Simulation summary

* La2AgSi in No. 38: DFT-r2SCAN absorption of a small sphere in water (400 to 700 nm) 20 μm²/μm³, absorption of a small sphere in water (700 to 1350 nm) 5.6 μm²/μm³
* Ti2NiB2 in No. 127: DFT-r2SCAN absorption of a small sphere in water (400 to 700 nm) 11 μm²/μm³, absorption of a small sphere in water (700 to 1350 nm) 5.2 μm²/μm³
* ordered Ta0.25Nb0.75Ru in No. 123: DFT-r2SCAN absorption of a small sphere in water (400 to 700 nm) 8.0 μm²/μm³, absorption of a small sphere in water (700 to 1350 nm) 4.3 μm²/μm³
* Rh2Ir2Cu in No. 164: DFT-r2SCAN absorption of a small sphere in water (400 to 700 nm) 9.0 μm²/μm³, absorption of a small sphere in water (700 to 1350 nm) 1.8 μm²/μm³
* Hf6WZn5 in No. 65: DFT-r2SCAN absorption of a small sphere in water (400 to 700 nm) 11 μm²/μm³, absorption of a small sphere in water (700 to 1350 nm) 3.6 μm²/μm³
* Zr3NiAl2C in No. 227: DFT-r2SCAN absorption of a small sphere in water (400 to 700 nm) 16 μm²/μm³, absorption of a small sphere in water (700 to 1350 nm) 4.0 μm²/μm³
* V4Cr3Pt in P4/mmm: DFT-r2SCAN absorption of a small sphere in water (400 to 700 nm) 8.1 μm²/μm³, absorption of a small sphere in water (700 to 1350 nm) 3.9 μm²/μm³
* Ba3Bi2O7 in No. 139: DFT-r2SCAN absorption of a small sphere in water (400 to 700 nm) 3.3 μm²/μm³, absorption of a small sphere in water (700 to 1350 nm) 28 μm²/μm³
* La3V2N6 in No. 139: DFT-r2SCAN absorption of a small sphere in water (400 to 700 nm) 10 μm²/μm³, absorption of a small sphere in water (700 to 1350 nm) 4.0 μm²/μm³
* Fe3Co5 in No. 69: DFT-r2SCAN absorption of a small sphere in water (400 to 700 nm) 14 μm²/μm³, absorption of a small sphere in water (700 to 1350 nm) 5.7 μm²/μm³
* La2ON in R-3m: DFT-r2SCAN absorption of a small sphere in water (400 to 700 nm) 14 μm²/μm³, absorption of a small sphere in water (700 to 1350 nm) 39 μm²/μm³
* Rh3Ir in Cmmm: DFT-r2SCAN absorption of a small sphere in water (400 to 700 nm) 6.4 μm²/μm³, absorption of a small sphere in water (700 to 1350 nm) 1.5 μm²/μm³
* Ta2NbW in No. 123: DFT-r2SCAN absorption of a small sphere in water (400 to 700 nm) 14 μm²/μm³, absorption of a small sphere in water (700 to 1350 nm) 5.2 μm²/μm³
* MoCoP2 in P63/mmc: DFT-r2SCAN absorption of a small sphere in water (400 to 700 nm) 12 μm²/μm³, absorption of a small sphere in water (700 to 1350 nm) 4.3 μm²/μm³
* W2FePt in P4/mmm: DFT-r2SCAN absorption of a small sphere in water (400 to 700 nm) 9.9 μm²/μm³, absorption of a small sphere in water (700 to 1350 nm) 3.2 μm²/μm³
* Ti2Ir in Cmcm: DFT-r2SCAN absorption of a small sphere in water (400 to 700 nm) 11 μm²/μm³, absorption of a small sphere in water (700 to 1350 nm) 3.0 μm²/μm³